Calculated properties

Q: What does RPBE give for a Si dangling bond (backed by three Si, a centre of the Pb family) near the interface of SiO₂ on (110) silicon (0.7 Å into the Si from interface 2, total charge 0, reaction: Si• + HF → Si-F + H) (remark: one path at one site in one model; the released atom ends up bonded, not free; an end point may not be fully relaxed; more than one step, with one saddle converged; not checked against measurements)?
A: The energy of the transition state with respect to the neutral dangling bond plus free HF is 1.48 eV.

Q: What does LC-ωPBE give for a dangling bond of N3≡Ga• type near the SiO₂ interface with both polar faces of GaN (0.7 Å into the GaN from interface 1, the Ga face, (0001), of GaN against SiO2, total charge 0, reaction: among the atoms of Ga• + HF, a step that breaks Ga-O, Ga-F, Ga-O and O-H and forms Ga-F and H-H) (remark: one path at one site in one model; a more direct path may be much lower; an end point may not be fully relaxed; may include a change elsewhere in the stack; more than one step, with one saddle converged; not checked against measurements)?
A: The energy of the transition state with respect to the neutral dangling bond plus free HF is 0.16 eV.

Q: What does r2SCAN+rVV10 give for a silicon dangling bond backed by two Si and one Ge near the interface of HfO₂/SiO₂ on Si₀.₇₅Ge₀.₂₅(001) biaxially strained to Si (0.4 Å into the Si0.75Ge0.25 from interface 1, the upper (001) face of Si0.75Ge0.25 against SiO2, total charge 0, reaction: among the atoms of Si• + HF, a step that breaks Ge-Si, Hf-F and O-H and forms Si-F and Si-H) (remark: one path at one site in one model; a more direct path may be much lower; not checked against measurements)?
A: The energy of the transition state with respect to the neutral dangling bond plus free HF is 0.82 eV.

Task: estimate the HISS result for a Si dangling bond (three Si back bonds) near the interface of HfO₂/SiO₂/Si(001) (0.6 Å into the Si from interface 4, the lower (001) face of Si against SiO2, total charge 0, reaction: Si• + HF → Si-F + H) (remark: one path at one site in one model; the released atom ends up bonded, not free; not checked against measurements).
Answer: energy of the transition state with respect to the neutral dangling bond plus free HF 1.48 eV, ΔE_FS vs. DB⁰ + HF(g) -0.01 eV and reaction energy from isolated reactants to isolated products 0.49 eV

Task: estimate the r2SCAN+rVV10 result for a Si dangling bond (backed by three Si, a centre of the Pb family) near the interface of Si₄O₅N₂ on (001) silicon (0.9 Å into the Si from interface 1, total charge 0, reaction: Si• + HF → Si-F + H) (remark: one path at one site in one model; a route with other bond changes is lower; the released atom ends up bonded, not free; not checked against measurements).
Answer: energy of the transition state with respect to the neutral dangling bond plus free HF 0.96 eV

Task: estimate the LC-ωPBE result for a dangling bond of N3≡Si• type near the Si₃N₄ interface with both polar faces of GaN (5.1 Å into the amorphous Si3N4 from interface 2, the N face, (000-1), of GaN against Si3N4, total charge 0, reaction: Si• + HF → Si-F + H) (remark: one path at one site in one model; a higher saddle may be missing; more than one step, with one saddle converged; not checked against measurements).
Answer: energy of the transition state with respect to the neutral dangling bond plus free HF 0.30 eV